rhombohedral AuF6Rb (R-3, rhombohedral) / r2SCAN / quadrupole coupling size (Au): 6.40 MHz / highest NQR line (Au): 3.20 MHz